DFT results

At the PET-OMat-S+D3(BJ) (machine-learned potential) level, AgCrO3F (space group C2/m) shows a lowest ω_opt(Γ) (< 0 if imaginary) of 40.87 cm-1.
According to DFT-PBEsol, ScInCrF6 (space group C2) has a lowest ω_opt(Γ) (< 0 if imaginary) of 57.89 cm-1.
At the PET-MAD-S 1.6 (machine-learned potential) level, BaPt4In6 (space group I-42m) shows a lowest ω_opt(Γ) (< 0 if imaginary) of 46.68 cm-1.
At the SevenNet-l3i5 (machine-learned potential) level, Mn2Fe2Co (space group R3m) shows a lowest ω_opt(Γ) (< 0 if imaginary) of 85.63 cm-1.
At the MACE-MPA-0 (machine-learned potential) level, Au2SbTe (space group R-3m) shows a lowest ω_opt(Γ) (< 0 if imaginary) of 31.10 cm-1.
At the PET-OMAD-S (machine-learned potential) level, ordered In0.4Ga0.6As0.2Sb0.8 (space group Imm2) shows a lowest ω_opt(Γ) (< 0 if imaginary) of 36.71 cm-1.
At the MACE-MPA-0 (machine-learned potential) level, Y5SiSe4 (space group I4/m) shows a lowest ω_opt(Γ) (< 0 if imaginary) of 75.01 cm-1.
According to DFT-PBEsol, CoPdNi (space group C2/m) has a lowest ω_opt(Γ) (< 0 if imaginary) of 124.0 cm-1.
According to PET-OMat-S (machine-learned potential), BaFeCoP2 (space group I-4m2) has a lowest ω_opt(Γ) (< 0 if imaginary) of 101.1 cm-1.
At the PET-MAD-S 1.6+D3(BJ) (machine-learned potential) level, In2Po5 (space group C2/m) shows a lowest ω_opt(Γ) (< 0 if imaginary) of 23.87 cm-1.
At the PET-OMAD-S (machine-learned potential) level, Y2RhGa3 (space group P6_3/mmc) shows a lowest ω_opt(Γ) (< 0 if imaginary) of 80.34 cm-1.
According to DFT-PBEsol, ordered Zr0.5Ti0.5PtSi (space group R3m) has a lowest ω_opt(Γ) (< 0 if imaginary) of 87.46 cm-1.
According to EAM (force field), Ta5Mo3 (space group C2/m) has a lowest ω_opt(Γ) (< 0 if imaginary) of 82.02 cm-1.
According to MACE-MPA-0 (machine-learned potential), In2GaNSb2 (space group P3m1) has a lowest ω_opt(Γ) (< 0 if imaginary) of 31.54 cm-1.
At the DFT-PBEsol level, La2CuSi (space group R3m) shows a lowest ω_opt(Γ) (< 0 if imaginary) of 98.96 cm-1.
According to DFT-PBEsol, Sr2Ag (space group Pnma) has a lowest ω_opt(Γ) (< 0 if imaginary) of 36.43 cm-1.
According to DFT-PBEsol, PtAuAg2 (space group C2/m) has a lowest ω_opt(Γ) (< 0 if imaginary) of 75.05 cm-1.
According to SevenNet-l3i5 (machine-learned potential), Cs2TaBr2I4 (space group C2/m) has a lowest ω_opt(Γ) (< 0 if imaginary) of 13.40 cm-1.
According to rVV10, TiP2O6F2 (space group P-3m1) has a lowest ω_opt(Γ) (< 0 if imaginary) of -56.27 cm-1.
According to Stillinger-Weber (force field), ordered Cd0.8Hg0.2Se0.2Te0.8 (space group Cm) has a lowest ω_opt(Γ) (< 0 if imaginary) of 41.40 cm-1.
At the DFT-PBEsol level, HfFeB4 (space group Cmmm) shows a lowest ω_opt(Γ) (< 0 if imaginary) of 122.6 cm-1.
According to DFT-r2SCAN, Mo2Ru3Ni (space group P-6m2) (remark: doubtful) has a lowest ω_opt(Γ) (< 0 if imaginary) of 64.05 cm-1.
According to DFT-PBEsol, ordered In0.4Al0.6P0.8Sb0.2 (space group R3m) has a lowest ω_opt(Γ) (< 0 if imaginary) of 39.91 cm-1.
According to SevenNet-0 (machine-learned potential), Fe2CoPt3 (space group Cmmm) has a lowest ω_opt(Γ) (< 0 if imaginary) of 62.82 cm-1.
At the PET-OMat-S (machine-learned potential) level, VNi2Ga (space group P4/mmm) shows a lowest ω_opt(Γ) (< 0 if imaginary) of 139.4 cm-1.
At the PET-OMat-S (machine-learned potential) level, CaLaPd4Ge2 (space group P-6m2) shows a lowest ω_opt(Γ) (< 0 if imaginary) of 50.77 cm-1.
According to PET-MAD-S 1.6 (machine-learned potential), TiV2Mo (space group Fm-3m) has a lowest ω_opt(Γ) (< 0 if imaginary) of 194.7 cm-1.
According to SevenNet-0 (machine-learned potential), Y2Ga2Se (space group R-3m) has a lowest ω_opt(Γ) (< 0 if imaginary) of 81.28 cm-1.
At the MACE-MPA-0 (machine-learned potential) level, Ta6Mo5Co (space group Immm) shows a lowest ω_opt(Γ) (< 0 if imaginary) of 101.5 cm-1.
At the MACE-MPA-0 (machine-learned potential) level, CaZnO2 (space group Pnma) shows a lowest ω_opt(Γ) (< 0 if imaginary) of 46.40 cm-1.
According to PET-OMAD-S+D3(BJ) (machine-learned potential), AlB2P2As (space group I-4m2) has a lowest ω_opt(Γ) (< 0 if imaginary) of 138.6 cm-1.
At the MACE-MPA-0 (machine-learned potential) level, Cr2Pd2C (space group R-3m) shows a lowest ω_opt(Γ) (< 0 if imaginary) of 60.64 cm-1.